Computed values

Compound, Case, Method, Result
wurtzite AlN, "complex formed by substitutional Ti on the Al site and a H interstitial defect, charge -2, spin 1, about Cs symmetry, nucleus: Al with 4 N at 1.82 to 1.91 Å, 3.07 Å from the atom with the most spin, mean of 2 alike", HSE, ²⁷Al nuclear quadrupole coupling constant (NQCC) -4.49 MHz; EFG asymmetry parameter η 0.25; net spin within the atom's Voronoi cell 0.009 electrons; local s-channel spin population (PAW-sphere projection) 0.002 electrons; p-projected spin magnetization within the atom's PAW sphere 0.002 electrons; integrated d spin density inside the atomic PAW sphere 0.002 electrons
alpha-Al2O3, "complex formed by substitutional Ca on the Al site and substitutional Ca on the Al site, charge -1, spin 1/2, about C1 symmetry, nucleus: Al with 6 O at 1.84 to 1.99 Å, 1.85 Å from the atom with the most spin", r²SCAN on HSE06 geometries, ²⁷Al nuclear quadrupole coupling constant (NQCC) 2.71 MHz; net spin within the atom's Voronoi cell -0.003 electrons